Computed values

RbHgScTe<sub>3</sub> [Cmcm, #63]; r2SCAN+rVV10; modulus of the scandium nuclear quadrupole coupling e²Qq/h 13.6 MHz; highest Sc NQR frequency 2.91 MHz
NbVNi<sub>4</sub> [C2/m, #12]; r2SCAN; modulus of the vanadium nuclear quadrupole coupling e²Qq/h 1.57 MHz; highest V NQR frequency 0.326 MHz
Sc<sub>4</sub>NiCu<sub>2</sub>Zn [R-3m, #166]; r2SCAN; modulus of the copper nuclear quadrupole coupling e²Qq/h 0.448 MHz; highest Cu NQR frequency 0.224 MHz; principal EFG component V<sub>zz</sub> at the Zn site -1.12 ×10²¹ V/m²; Zn-site field-gradient asymmetry parameter 0.00; modulus of the zinc nuclear quadrupole coupling e²Qq/h 3.30 MHz; highest Zn NQR frequency 0.990 MHz
CaAsP<sub>2</sub> [P-1, #2]; r2SCAN; modulus of the arsenic nuclear quadrupole coupling e²Qq/h 224 MHz; highest As NQR frequency 118 MHz
Hf<sub>2</sub>TaVGe<sub>2</sub> [Immm, #71]; r2SCAN; modulus of the tantalum nuclear quadrupole coupling e²Qq/h 971 MHz; highest Ta NQR frequency 207 MHz; principal EFG component V<sub>zz</sub> at the V site -3.81 ×10²¹ V/m²; V-site field-gradient asymmetry parameter 0.28; modulus of the vanadium nuclear quadrupole coupling e²Qq/h 4.79 MHz; highest V NQR frequency 1.02 MHz
CrNb<sub>2</sub>Te<sub>6</sub> [C2/m, #12]; r2SCAN+rVV10; modulus of the niobium nuclear quadrupole coupling e²Qq/h 41.7 MHz; highest Nb NQR frequency 6.40 MHz
TiNbAl<sub>2</sub> [P4/mmm, #123]; r2SCAN; modulus of the niobium nuclear quadrupole coupling e²Qq/h 32.4 MHz; highest Nb NQR frequency 5.40 MHz; principal EFG component V<sub>zz</sub> at the Al site -2.60 ×10²¹ V/m²; Al-site field-gradient asymmetry parameter 0.18; modulus of the aluminum nuclear quadrupole coupling e²Qq/h 9.23 MHz; highest Al NQR frequency 2.75 MHz
Sr<sub>2</sub>MgRhO<sub>6</sub> [I4/m, #87]; r2SCAN; modulus of the magnesium nuclear quadrupole coupling e²Qq/h 0.777 MHz; highest Mg NQR frequency 0.233 MHz; principal EFG component V<sub>zz</sub> at the Rh site 1.02 ×10²¹ V/m²; Rh-site field-gradient asymmetry parameter 0.00
BaLaCuTeSeS [Pnma, #62]; r2SCAN+rVV10; modulus of the sulfur nuclear quadrupole coupling e²Qq/h 10.7 MHz; highest S NQR frequency 5.38 MHz
BaMnP2S8 [P-3]; r2SCAN; modulus of the manganese nuclear quadrupole coupling e²Qq/h 5.76 MHz; highest Mn NQR frequency 1.73 MHz; principal EFG component V<sub>zz</sub> at the P site -1.93 ×10²¹ V/m²; P-site field-gradient asymmetry parameter 0.00
VPd<sub>8</sub>Cu<sub>2</sub> [C2/m, #12]; r2SCAN; modulus of the copper nuclear quadrupole coupling e²Qq/h 2.92 MHz; highest Cu NQR frequency 1.60 MHz
Ba2ThS4 [Pbam]; r2SCAN+rVV10; modulus of the thorium nuclear quadrupole coupling e²Qq/h 2037 MHz; highest Th NQR frequency 570 MHz
Ti<sub>5</sub>MnAl<sub>2</sub> [I4/mmm, #139]; r2SCAN; modulus of the aluminum nuclear quadrupole coupling e²Qq/h 3.14 MHz; highest Al NQR frequency 0.943 MHz
Nb<sub>2</sub>AuGa [P4/mmm, #123]; r2SCAN; modulus of the gallium nuclear quadrupole coupling e²Qq/h 35.2 MHz; highest Ga NQR frequency 17.6 MHz
Ba10NiTi8NbO30 [I4/mmm]; r2SCAN+U; modulus of the niobium nuclear quadrupole coupling e²Qq/h 16.2 MHz; highest Nb NQR frequency 2.70 MHz
CaLaNi<sub>2</sub> [Amm2, #38]; r2SCAN; modulus of the lanthanum nuclear quadrupole coupling e²Qq/h 20.6 MHz; highest La NQR frequency 4.33 MHz
Ca<sub>2</sub>Cu<sub>3</sub>ZnGa<sub>4</sub> [P-4m2, #115]; r2SCAN; modulus of the zinc nuclear quadrupole coupling e²Qq/h 1.75 MHz; highest Zn NQR frequency 0.526 MHz
ScCuP<sub>2</sub> [Fmm2, #42]; r2SCAN; modulus of the copper nuclear quadrupole coupling e²Qq/h 4.96 MHz; highest Cu NQR frequency 2.48 MHz
copper(I) perrhenate [I4<sub>1</sub>cd, #110]; r2SCAN; modulus of the rhenium nuclear quadrupole coupling e²Qq/h 204 MHz; highest Re NQR frequency 60.4 MHz
NiInHfTe3 [P21/m]; r2SCAN+rVV10; modulus of the indium nuclear quadrupole coupling e²Qq/h 66.9 MHz; highest In NQR frequency 10.9 MHz; principal EFG component V<sub>zz</sub> at the Hf site -5.78 ×10²¹ V/m²; Hf-site field-gradient asymmetry parameter 0.11; modulus of the hafnium nuclear quadrupole coupling e²Qq/h 471 MHz; highest Hf NQR frequency 101 MHz
CaMg<sub>3</sub>Zn<sub>3</sub> [P6<sub>3</sub>/m, #176]; r2SCAN; modulus of the magnesium nuclear quadrupole coupling e²Qq/h 1.48 MHz; highest Mg NQR frequency 0.426 MHz; principal EFG component V<sub>zz</sub> at the Zn site 4.97 ×10²¹ V/m²; Zn-site field-gradient asymmetry parameter 0.64; modulus of the zinc nuclear quadrupole coupling e²Qq/h 14.6 MHz; highest Zn NQR frequency 4.11 MHz
vanadium disulfide [Fmm2, #42]; r2SCAN+rVV10; modulus of the sulfur nuclear quadrupole coupling e²Qq/h 8.76 MHz; highest S NQR frequency 4.38 MHz
ordered Cs<sub>0.5</sub>Rb<sub>1.5</sub>InI<sub>3</sub> [C2/m, #12]; r2SCAN+rVV10; modulus of the indium nuclear quadrupole coupling e²Qq/h 10.5 MHz; highest In NQR frequency 1.67 MHz
AcZrAsO<sub>2</sub> [Cmcm, #63]; r2SCAN; modulus of the oxygen nuclear quadrupole coupling e²Qq/h 1.15 MHz; highest O NQR frequency 0.340 MHz